Compound	Case	Functional	Remark	Secant permittivity along a between ±1 MV/cm	Induced polarization along the a axis at E = 1 MV/cm [μC/cm²]	a-axis stored energy density U at 1 MV/cm [J/cm³]
perovskite BaZrO3 with 1 Cd for Ba in 8 formula units	stress-free, space group Pm, pseudocubic axes a ≤ b ≤ c, single domain at 0 K and fixed strain	PBEsol	not checked against measurements; the cell is polar, so this may be a frozen ferroelectric's response	43.7	3.78	1.88